Task: estimate the r2SCAN-D4/SMD//B3LYP-D4 with no outer waters result for the aqueous equilibrium [Cu(H2O)6]²⁺ + P2O7⁴⁻ ⇌ [Cu(P2O7)(H2O)4]²⁻ + 2 H2O (ligand, in any protonation state: pyrophosphate) (remark: the same calculation in ωB97M-V/SMD missed its lab check; the method's mean absolute error on like measurements is 8.8 log units).
Answer: log10 of the binding constant at 25 °C 34.7

Q: What does ωB97X-D3(BJ) give for gaseous RhCp(CO)(OH2)⁺ (doublet, cation of: aqua(carbonyl)(cyclopentadienyl)rhodium)?
A: The Hirshfeld spin population on the carbonyl ligand is 0.05 and the Hirshfeld spin population on the aqua ligand is 0.03.

Task: estimate the PBEsol on r2SCAN+rVV10 geometries result for a free-standing (011) film of 8 cation layers cut from polar orthorhombic (Pca21) Hf0.5Zr0.5O2 (polar axis c, Hf and Zr in alternate planes, with 1 × (3 O replaced by 2 N) on each face per 37 Å² cell) (remark: not checked against measurements; includes the effect of the field from its faces' net charge).
Answer: excess energy per surface area (mean of both faces, relative to the crystal and free NH3 and H2O at 0 K) 3.228 J/m² and energy relative to the bulk monoclinic (P21/c) phase and free NH3 and H2O at 0 K 999.1 meV per cation

Q: What does RPBE//rev-vdW-DF2 give for CH2NH2* → CH2* + NH2* on Al-terminated Al3Ti(110) (remark: not checked against measurements)?
A: The reaction energy (each species adsorbed separately) is -0.58 eV.

Q: What does RPBE//rev-vdW-DF2 give for dissociation of adsorbed Si2 into 2 adsorbed Si atoms on Mo(321) (remark: not checked against measurements; an adsorbate's atoms are at most weakly bonded to each other)?
A: The reaction energy (each species adsorbed separately) is -0.13 eV.

Task: estimate the LAK on r2SCAN geometries result for an O atom (bonded to 1 In and 3 Zn; 2.56 Å from the defect) at an O vacancy (charge +2; the missing O was bonded to 3 In and 1 Zn; nearest metals In at 2.2 Å, Zn at 2.3 Å, In at 2.4 Å, In at 2.6 Å and Ga at 3.1 Å) in amorphous InGaZnO4 (remark: such values missed their lab check; a learned potential made the glass).
Answer: quadrupole coupling C_Q of ¹⁷O -2.13 MHz

Task: estimate the r²SCAN result for an O atom (bonded to 2 In and 1 Ga; 3.01 Å from the defect) at interstitial H (charge +1; as a hydroxyl; nearest metals Ga at 2.4 Å, Ga at 2.7 Å, In at 2.8 Å, Ga at 3.1 Å and Ga at 3.4 Å) in non-crystalline In–Ga–Zn oxide with [In]:[Ga]:[Zn] = 3:2:1 (remark: not checked against measurements; a learned potential made the glass; without the cell's charged background, about 0.2 eV higher per unit of positive charge; with the core hole its sign may differ).
Answer: initial-state O 1s binding-energy shift (relative to its element's mean in the defect-free film) 0.07 eV and initial-state O 1s binding-energy shift (relative to the same atom without the defect) 0.18 eV

Q: What does r2SCAN+rVV10 give for NF3 adsorbed on hydroxylated monoclinic ZrO2(-111) with 4.5 × 10¹⁴ bridging OH per cm² (coverage 0.75 per nm², reacted: split into NO (with O from the surface, unbound) and 3 × F (on Zr), 3 F-N bonds opened) (remark: not checked against measurements; other products may be lower)?
A: The reactive adsorption energy from the gas (negative if exothermic) is -5.49 eV.

Task: estimate the B2GP-PLYP-D3(BJ)//ωB97X-D3(BJ) result for gas-phase CH3⁺ formation via e⁻ + CH3CCl3 → CCl3 + CH3⁺ + 2e⁻ (parent molecule: 1,1,1-trichloroethane) (remark: this method's mean absolute error is over its lab check's limit).
Answer: thermochemical threshold energy at 0 K 13.35 eV

Q: What does RPBE//rev-vdW-DF2 give for the surface reaction CH3NHCH2_ads → CH3NHCH_ads + H_ads on single-crystal Ir(111)?
A: The activation barrier from the adsorbed reactant is 0.56 eV.

Q: What does GGA-PBEsol give for wurtzite GaN co-doped with Mg (25% of cation sites) and W (8.33% of cation sites) (zero external stress, random alloy modelled by one Ga32Mg12W4N48 SQS) (remark: not checked against measurements)?
A: The lattice constant a is 3.257 Å and the lattice constant c is 5.226 Å.

Q: What does RPBE on rescaled r2SCAN geometries (VASP) give for Li on Ru's site at the intrinsic stacking fault on (111) in Ru (Fm-3m) (relative to its site in the bulk) (remark: not checked against measurements)?
A: The site energy (1.1 Å from the fault's middle, in hexagonal stacking) is 0.176 eV, the site energy (3.2 Å from the fault's middle, in cubic stacking) is 0.002 eV and the site energy (5.4 Å from the fault's middle, in cubic stacking) is -0.095 eV.